Computed values

GGA-PBE run on monoclinic IrCo3Si4 in No. 6 finished: mean bond length between the Co site and its 10 nearest neighbours = 2.533 angstrom
GGA-PBE run on monoclinic PdCo3Si4 in No. 6 finished: mean bond length between the Co site and its 10 nearest neighbours = 2.522 angstrom
GGA-PBEsol run on PtCo3Ge4 in Pm finished: mean bond length between the Co site and its 10 nearest neighbours = 2.578 angstrom
GGA-PBEsol run on monoclinic Pt2CoNiSi4 in No. 6 finished: mean bond length between the Co site and its 10 nearest neighbours = 2.510 angstrom